Simulation summary

OH/H-terminated Si₀.₅Ge₀.₅(100) (OH on Si and H on Ge of each dimer, alternating sides along the row), surface Ge atom (bonded to H and 2 Ge, and to Cl of the adsorbate; 1.6 Å below the adsorbate-free surface's top heavy atom) beside reacted Cl2 (split into Cl (on Ge) and Cl (on Si)), areal coverage of 0.82 per square nanometer
functional: r²SCAN+rVV10
remark: one random arrangement of the alloy; other products may be lower
Ge–H bond length: 1.55 Å
shortest Ge–Ge bond length: 2.42 Å
max. Ge-Ge bond distance: 2.44 Å
substrate–adsorbate bond distance d(Ge–Cl): 2.22 Å